BiBr6LiNa2 (R3, No. 146) | r²SCAN+rVV10 | modulus of the bismuth nuclear quadrupole coupling e²Qq/h 4.32 MHz | max. NQR freq. (Bi) 0.721 MHz
Sc4MgO (C2/c) | r2SCAN | modulus of the oxygen nuclear quadrupole coupling e²Qq/h 0.403 MHz | max. NQR freq. (O) 0.120 MHz
orthorhombic CoGeMn | r2SCAN | modulus of the cobalt nuclear quadrupole coupling e²Qq/h 29.0 MHz | max. NQR freq. (Co) 6.20 MHz | zz component of the Ge electric-field-gradient tensor in its principal axis system 6.37 ×10²¹ V/m² | ηQ(Ge) 0.20 | modulus of the germanium nuclear quadrupole coupling e²Qq/h 30.2 MHz | max. NQR freq. (Ge) 5.02 MHz
Ca5Zn2Al (I4/mcm) | r2SCAN | modulus of the aluminum nuclear quadrupole coupling e²Qq/h 2.87 MHz | max. NQR freq. (Al) 0.862 MHz
BaCdPSbSr (Cmc2_1, No. 36) | r²SCAN+rVV10 | modulus of the antimony nuclear quadrupole coupling e²Qq/h 287 MHz | max. NQR freq. (Sb) 80.6 MHz | zz component of the P electric-field-gradient tensor in its principal axis system -6.12 ×10²¹ V/m² | ηQ(P) 0.68
B3LaMgO7 (Cmme, No. 67) | r2SCAN | modulus of the magnesium nuclear quadrupole coupling e²Qq/h 11.3 MHz | max. NQR freq. (Mg) 3.05 MHz
CsLiTe3U (Cmcm, No. 63) | r²SCAN+rVV10 | modulus of the lithium nuclear quadrupole coupling e²Qq/h 0.039 MHz | max. NQR freq. (Li) 0.022 MHz
As2CoMn3 (P-4m2, No. 115) | r2SCAN | modulus of the arsenic nuclear quadrupole coupling e²Qq/h 25.0 MHz | max. NQR freq. (As) 12.7 MHz
CoGePt6 (Fmmm, No. 69) | r2SCAN | modulus of the germanium nuclear quadrupole coupling e²Qq/h 16.5 MHz | max. NQR freq. (Ge) 2.56 MHz
finnemanite (As3ClO9Pb5) | r2SCAN | modulus of the chlorine nuclear quadrupole coupling e²Qq/h 1.67 MHz | max. NQR freq. (Cl) 0.834 MHz
Al2GaInS6 (C2/c, No. 15) | r2SCAN | modulus of the gallium nuclear quadrupole coupling e²Qq/h 24.6 MHz | max. NQR freq. (Ga) 12.7 MHz | zz component of the Al electric-field-gradient tensor in its principal axis system -1.94 ×10²¹ V/m² | ηQ(Al) 0.76 | modulus of the aluminum nuclear quadrupole coupling e²Qq/h 6.89 MHz | max. NQR freq. (Al) 1.90 MHz
AsBa3Bi2Na3 (P-62m, No. 189) | r²SCAN+rVV10 | modulus of the barium nuclear quadrupole coupling e²Qq/h 39.1 MHz | max. NQR freq. (Ba) 19.6 MHz | zz component of the Bi electric-field-gradient tensor in its principal axis system -14.3 ×10²¹ V/m² | ηQ(Bi) 0.00 | modulus of the bismuth nuclear quadrupole coupling e²Qq/h 146 MHz | max. NQR freq. (Bi) 24.3 MHz